Calculated properties

GGA-PBEsol run on Mo2NbTaW2 (Amm2), +1% uniaxial strain along [010] finished: cell parameter a = 3.171 Å, b-axis lattice constant = 4.564 Å, unit cell dimension c = 13.41 Å, density = 14.27 g cm⁻³, average nearest-neighbor distance ⟨dNN⟩ = 2.709 Å, shortest Ta–X distance (X in the first shell) = 2.766 Å
GGA-PBE run on ordered PtGe0.5Si0.5 (Pmn21), +0.75% biaxial strain in the (010) plane finished: cell parameter a = 3.682 Å, b-axis lattice constant = 5.750 Å, unit cell dimension c = 6.128 Å, density = 12.56 g cm⁻³, average nearest-neighbor distance ⟨dNN⟩ = 2.476 Å, shortest Ge–X distance (X in the first shell) = 2.517 Å
GGA-PBEsol run on Co3Cu3NiZn (P-6m2), at 6 GPa finished: cell parameter a = 4.928 Å, unit cell dimension c = 4.098 Å, density = 9.469 g cm⁻³, average nearest-neighbor distance ⟨dNN⟩ = 2.443 Å, shortest Cu–X distance (X in the first shell) = 2.434 Å, d_max from Cu to its first coordination shell = 2.505 Å
GGA-PBEsol run on OS3Zn4 (P3m1) finished: cell parameter a = 3.660 Å, unit cell dimension c = 11.89 Å, density = 4.499 g cm⁻³, average nearest-neighbor distance ⟨dNN⟩ = 2.182 Å, shortest Zn–X distance (X in the first shell) = 1.953 Å, d_max from Zn to its first coordination shell = 2.311 Å